Tl3VSe2S2 (Fmm2) was studied in GGA-PBEsol, where its energy of mixing from Tl3VSe4 and Tl3VS4 in the I-43m structure equals -1.874 meV/atom.